PBEsol on HSE06 geometries gives the F_i-Al_Ga complex in monoclinic InGaZnO4 (indium gallium zinc oxide) (space group No. 10) (Ga and Zn ordered in rows, charge 0, spin 1/2, about C1 symmetry, nucleus: In with 6 O at 2.14 to 2.25 Å, 4.94 Å from the atom with the most spin) (remark: the isotropic part lacks core polarization) a ¹¹⁵In isotropic hyperfine constant of -7.40 MHz and a ¹¹⁵In dipolar hyperfine coupling T (A∥ = A_iso + 2T) of 0.35 MHz. r2SCAN on HSE06 geometries predicts that the Zn_In defect in bixbyite indium sesquioxide (charge +1, spin 1, on the In site with 6 O at a mean 2.19 Å, about C2 symmetry, nucleus: In with 6 O at 2.15 to 2.26 Å, 2.26 Å from the atom with the most spin, mean of 2 alike) (remark: a lower, rearranged state exists; the isotropic part lacks core polarization) has a ¹¹⁵In isotropic hyperfine constant of -35.6 MHz and a ¹¹⁵In dipolar hyperfine coupling T (A∥ = A_iso + 2T) of -1.03 MHz.